Cu6Ni (Fmmm, orthorhombic) / r2SCAN meta-GGA / enthalpy of formation: 0.05 eV/atom
CuNiZr4 (I422, tetragonal) / HSE06 hybrid DFT / enthalpy of formation: -0.15 eV/atom
Mn5CoZn4 (P4/mmm) / PET-OMat-S (machine-learned potential) (remark: doubtful: it relaxed to a cell whose proportions differ from the given one's by over 8%) / enthalpy of formation: 0.01 eV/atom
AsBiGaLa (C222_1, orthorhombic) / HSE06 hybrid DFT (remark: doubtful: it includes the strain energy of another functional's geometry) / enthalpy of formation: -0.84 eV/atom
Cr3Ta2W6 (C2/m, monoclinic) / PET-OMat-S (machine-learned potential) / enthalpy of formation: 0.06 eV/atom
In2O6SnZn (R3, rhombohedral) / HSE06 hybrid DFT / enthalpy of formation: -1.63 eV/atom
Cd2GeSe4 (Ama2) / MACE-MPA-0 (machine-learned potential) / enthalpy of formation: -0.39 eV/atom
In4PAsBiSb (Pm) / PET-MAD-S 1.6+D3(BJ) (machine-learned potential) / enthalpy of formation: -0.20 eV/atom
Co4NbRu (F-43m, cubic) / DFT-LDA (remark: doubtful) / enthalpy of formation: -0.11 eV/atom
Au2CaSe4Si (I222, orthorhombic) / MACE-MPA-0 (machine-learned potential) / enthalpy of formation: -0.67 eV/atom
Si3Ge2Sn (I-4m2) / AM05 / enthalpy of formation: 0.07 eV/atom
Ca2In (Cmcm, orthorhombic) / optB88-vdW (remark: doubtful: it includes the strain energy of another functional's geometry) / enthalpy of formation: -0.34 eV/atom
AlRuO3 (Pm-3m) / DFT (PBEsol) (remark: doubtful) / enthalpy of formation: -0.75 eV/atom
CHf2Tl MAX phase / DFT-LDA (remark: doubtful: it includes the strain energy of another functional's geometry) / enthalpy of formation: -0.74 eV/atom
AlN3W (Pmc2_1, orthorhombic) / PET-MAD-S 1.6 (machine-learned potential) / enthalpy of formation: -0.58 eV/atom
BaMnO6Os (P-31c, trigonal) / r2SCAN meta-GGA (remark: doubtful) / enthalpy of formation: -1.92 eV/atom
SSe5Sn2Zr (P3m1, trigonal) / rev-vdW-DF2 / enthalpy of formation: -0.73 eV/atom
Cs2YScTe4 (P-3m1) / r2SCAN meta-GGA / enthalpy of formation: -1.57 eV/atom
ordered Hf2.5Zr0.5Rh2 (P4/mmm, tetragonal) / PET-OMat-S (machine-learned potential) / enthalpy of formation: -0.69 eV/atom
Ti3Pt2NiSi3 (Cc) / HSE06 hybrid DFT / enthalpy of formation: -1.00 eV/atom
AlAs4GaIn2 (R3m, rhombohedral) / PET-OMAD-S+D3(BJ) (machine-learned potential) / enthalpy of formation: -0.19 eV/atom
Mg4S2I3Br (Cm) / HSE06+D3(BJ) / enthalpy of formation: -1.64 eV/atom
calcium indium sulfide (CaIn2S4) (R3m, rhombohedral) / r2SCAN+D3(BJ) / enthalpy of formation: -1.11 eV/atom
Co3Cu7 (C2/m) / PET-OMat-S (machine-learned potential) / enthalpy of formation: 0.16 eV/atom